Calculated properties

Q: What does r2SCAN+rVV10 give for In(acac)3 adsorbed on α-cristobalite SiO2(101) with 4.9 single silanols per nm² (coverage 0.61 per nm², intact)?
A: The surface preparation energy (distortion to the adsorption geometry) is 0.25 eV, the adsorbate strain energy (distortion/interaction analysis) is 0.08 eV, the interaction energy of the deformed adsorbate and surface is -1.82 eV and the non-local van der Waals contribution to the adsorption energy is -0.61 eV.

Q: What does r2SCAN+rVV10 give for SF6 on the 2×1 reconstructed Si(100) surface terminated by one F per dimer atom (coverage 0.85 per nm², intact) (remark: at best metastable, as a reacted form is lower in r2SCAN+rVV10)?
A: The surface preparation energy (distortion to the adsorption geometry) is 0.01 eV, the adsorbate strain energy (distortion/interaction analysis) is 0.00 eV, the interaction energy of the deformed adsorbate and surface is -0.32 eV and the non-local van der Waals contribution to the adsorption energy is -0.22 eV.

Task: estimate the r2SCAN+rVV10 result for N2O precursor or reactant on an unpassivated β-Si3N4(0001) surface (coverage 0.67 per nm², intact) (remark: the surface is metastable, as it has a lower form).
Answer: surface preparation energy (distortion to the adsorption geometry) 1.57 eV, adsorbate strain energy (distortion/interaction analysis) 4.09 eV, interaction energy of the deformed adsorbate and surface -8.26 eV, non-local van der Waals contribution to the adsorption energy -0.22 eV, ΔZPE of adsorption 0.07 eV and highest harmonic ν̃ of the adsorbate 1403 cm⁻¹

Task: estimate the r2SCAN+rVV10 result for SiCl4 adsorbed on amorphous Al2O3 with 7.2 F per nm² (coverage 0.90 per nm², intact) (remark: one small patch, and a learned potential made the glass; the surface is metastable, as it has a lower form).
Answer: surface preparation energy (distortion to the adsorption geometry) 0.08 eV, adsorbate strain energy (distortion/interaction analysis) 0.03 eV, interaction energy of the deformed adsorbate and surface -0.72 eV, non-local van der Waals contribution to the adsorption energy -0.33 eV, ΔZPE of adsorption 0.02 eV and highest harmonic ν̃ of the adsorbate 640 cm⁻¹

Task: estimate the r2SCAN+rVV10 result for trimethyl(pyrrolidino)silane adsorbed on bare W(110) (coverage 0.88 per nm², intact).
Answer: surface preparation energy (distortion to the adsorption geometry) 0.15 eV, adsorbate strain energy (distortion/interaction analysis) 0.44 eV, interaction energy of the deformed adsorbate and surface -1.97 eV and non-local van der Waals contribution to the adsorption energy -0.86 eV

Q: What does r2SCAN+rVV10 give for SiMe2(NMe2)2 adsorbed on TiN(111), with a full layer of NH in the places of the next N (coverage 1.08 per nm², intact) (remark: an idealized termination)?
A: The surface preparation energy (distortion to the adsorption geometry) is 0.02 eV, the adsorbate strain energy (distortion/interaction analysis) is 0.04 eV, the interaction energy of the deformed adsorbate and surface is -0.68 eV and the non-local van der Waals contribution to the adsorption energy is -0.51 eV.

Task: estimate the r2SCAN+rVV10 result for AlEt3 adsorbed on bare InP(110) (coverage 0.68 per nm², intact).
Answer: surface preparation energy (distortion to the adsorption geometry) 0.22 eV, adsorbate strain energy (distortion/interaction analysis) 0.60 eV, interaction energy of the deformed adsorbate and surface -2.56 eV and non-local van der Waals contribution to the adsorption energy -0.50 eV

Task: estimate the r2SCAN+rVV10 result for tBuCOOH adsorbed on Ru(0001), with a quarter layer of O in hcp hollows (2×2) (coverage 0.99 per nm², intact).
Answer: surface preparation energy (distortion to the adsorption geometry) 0.05 eV, adsorbate strain energy (distortion/interaction analysis) 0.17 eV, interaction energy of the deformed adsorbate and surface -1.80 eV and non-local van der Waals contribution to the adsorption energy -0.47 eV

Task: estimate the r2SCAN+rVV10 result for benzotriazole adsorbed on hydroxylated monoclinic HfO2(-111), with 2.3 terminal OH and 2.3 bridging OH per nm² (coverage 0.76 per nm², intact).
Answer: surface preparation energy (distortion to the adsorption geometry) 0.35 eV, adsorbate strain energy (distortion/interaction analysis) 0.17 eV, interaction energy of the deformed adsorbate and surface -2.25 eV and non-local van der Waals contribution to the adsorption energy -0.34 eV

Q: What does r2SCAN+rVV10 give for SiMe3(NMe2) adsorbed on bare anatase TiO2(101) (coverage 0.86 per nm², intact)?
A: The surface preparation energy (distortion to the adsorption geometry) is 0.35 eV, the adsorbate strain energy (distortion/interaction analysis) is 0.34 eV, the interaction energy of the deformed adsorbate and surface is -1.93 eV and the non-local van der Waals contribution to the adsorption energy is -0.56 eV.